crystal	symmetry	case	functional	remark	result
Mn2GeBr6	C2/m, #12	-	r2SCAN+rVV10	doubtful	mean electron mass 1.46 m_e
Ga5AlN2As4	Cm, #8	uniaxially strained by -1.5% along [001]	PET-OMAD-S (machine-learned potential)	-	volume 18.1 Å³/atom
K2Cu2STe	Amm2, #38	-	DFT-PBEsol	-	volume 30.6 Å³/atom
TaNb2WC4	R-3m	R-3m order with 20% unlike pairs	DFT (r2SCAN)	-	density 11.31 g/cm³; mean distance to the nearest neighbour 2.210 Å; lattice constant a 3.144 Å; lattice constant c 61.57 Å